{"compound": "rhombohedral GaAlAsSb", "space_group": "R3m, no. 160", "system": "neutral Asᵢ, 28-atom cell", "method": "PBE", "largest displacement of a host atom [Å]": 1.397}
{"compound": "CdMg4S5", "space_group": "Cm", "method": "HSE06@PBE", "theoretical largest gap near EF [eV]": 3.284, "theoretical energy of the lowest unoccupied state relative to the highest occupied state [eV]": 3.284}
{"compound": "Pt3In5Ga", "space_group": "I-4m2", "system": "(100) surface, 6.8 Å film", "method": "PBE", "work function φ [eV]": 4.30}
{"compound": "NiAs-type MoN (101̄0)", "system": "10.0 Å film", "experiment": "MoN (phase not stated): work function = 5.33 eV (capacitor top electrode material)", "method": "PBE", "work function φ [eV]": 4.11}
{"compound": "rhombohedral ordered Si₀.₅Ge₀.₅", "space_group": "R3̄m, no. 166", "method": "rSCAN", "remark": "doubtful: it includes the strain energy of another functional's geometry", "ΔHf [eV/atom]": 0.02}
{"compound": "cubic Co₃Cu (111)", "space_group": "Pm3̄m, no. 221", "system": "6.1 Å film", "method": "PBE", "density of states within about 0.2 eV of the Fermi energy [states/eV per atom]": 0.944, "largest atomic spin magnetic moment [μ_B]": 1.779}
{"compound": "monoclinic GeSiN₂O", "space_group": "Cm, no. 8", "system": "S_{N} (next to 1 Ge and 2 Si), 8.33% S", "method": "LDA", "total spin magnetic moment of the cell [μ_B]": 0.926, "largest atomic spin magnetic moment [μ_B]": 0.270}
{"compound": "rhombohedral PdZn (112̄0)", "space_group": "R3̄m, no. 166", "system": "7.1 Å film", "method": "LDA", "work function φ [eV]": 4.73}
{"compound": "VSi₂", "system": "(0001)-oriented slab, about 10 Å thick, with Nb for the outermost V", "method": "PBEsol", "remark": "doubtful", "density of states within about 0.2 eV of the Fermi energy [states/eV per atom]": 0.720}
{"compound": "rock-salt TiN", "space_group": "Fm3̄m, no. 225", "system": "neutral Nᵢ, 32-atom cell, N-rich", "method": "SevenNet-0 (machine-learned potential)", "defect formation enthalpy ΔHf [eV]": 2.94}
{"compound": "RuAuGe2", "space_group": "Pmn21", "system": "(100) surface, 5.5 Å film", "method": "PW91", "work function φ [eV]": 4.52}
{"compound": "orthorhombic Zn₃CdS₃Se", "space_group": "Amm2, no. 38", "method": "PBE", "crystallographic density Dx [g/cm³]": 4.483, "mean nearest-neighbor separation [Å]": 2.413, "unit-cell parameter a [Å]": 3.963, "unit-cell edge length b [Å]": 8.003, "length of lattice vector c [Å]": 11.30, "average distance between Zn and its 4 nearest neighbours [Å]": 2.410}